Simulation summary

HSE06 on r²SCAN geometries gives an O atom (bonded to 1 In and 2 Ga; 3.21 Å from the defect) at interstitial H (charge -1; as H on metal; nearest metals In at 1.7 Å, Ga at 2.9 Å, In at 2.9 Å, Ga at 3.4 Å and Ga at 3.5 Å) in amorphous InGaZnO4 of low density (5.53 g/cm³) (remark: such values missed their lab check; a learned potential made the glass; usually not the lowest form at this charge; includes a lasting rearrangement of the glass) a C_Q(¹⁷O) of 4.06 MHz.

r²SCAN+rVV10 gives a 4-atom Ti cluster on α-cristobalite SiO2(101) with 4.9 F per nm² (unreacted with the surface) (remark: this method missed its lab check; may include a change of the surface itself; rests on an intact structure that is metastable against reacting with the surface; its magnetic state differs between methods; the flat form isn't level) an energy of the heaped or upright form less the flat-lying form of 0.16 eV.